RbLiZrSe3 (space group P21/m) | r2SCAN+rVV10 shifted to the HSE06 gap | direct optical absorption onset E<sub>onset</sub> at 10 μm⁻¹ 2.90 eV | α<sub>direct</sub> at λ = 589 nm 3.6 per μm